Simulation summary

According to r2SCAN+U, rhombohedral Th3PuO8 (space group R-3m) has a Bader volume averaged over Th sites of 17.0 Å3, a Bader volume averaged over Pu sites of 15.7 Å3 and a Bader volume averaged over O sites of 13.1 Å3.
At the r2SCAN+U level, trigonal cobalt tantalate (space group P321) shows a Bader volume averaged over Co sites of 8.8 Å3, a Bader volume averaged over Ta sites of 9.1 Å3 and a Bader volume averaged over O sites of 12.2 Å3.
According to r²SCAN, tetragonal Sr2PtAu3Al4 (space group P-4m2) has a Bader volume averaged over Sr sites of 18.4 Å3, a Bader volume averaged over Pt sites of 30.2 Å3, a Bader volume averaged over Au sites of 34.5 Å3 and a Bader volume averaged over Al sites of 9.6 Å3.
According to r2SCAN+U, monoclinic Na3NiIn2O6 (space group C2/m) has a Bader volume averaged over Na sites of 7.8 Å3, a Bader volume averaged over Ni sites of 8.1 Å3, a Bader volume averaged over In sites of 11.7 Å3 and a Bader volume averaged over O sites of 13.9 Å3.
According to r²SCAN, orthorhombic La3Cu2Sn2 (space group Immm) has a Bader volume averaged over La sites of 26.0 Å3, a Bader volume averaged over Cu sites of 21.3 Å3 and a Bader volume averaged over Sn sites of 36.4 Å3.
At the r²SCAN level, tetragonal MgZrAu2 (space group P4/mmm) shows a Bader volume averaged over Mg sites of 5.8 Å3, a Bader volume averaged over Zr sites of 14.6 Å3 and a Bader volume averaged over Au sites of 27.1 Å3.
At the r2SCAN+rVV10 level, orthorhombic Sr3GeS4 (space group Pmmm) shows a Bader volume averaged over Sr sites of 18.4 Å3, a Bader volume averaged over Ge sites of 19.8 Å3 and a Bader volume averaged over S sites of 32.4 Å3.
At the r²SCAN level, orthorhombic Mg2CuAu3 (space group Cmmm) shows a Bader volume averaged over Mg sites of 5.5 Å3, a Bader volume averaged over Cu sites of 11.9 Å3 and a Bader volume averaged over Au sites of 25.1 Å3.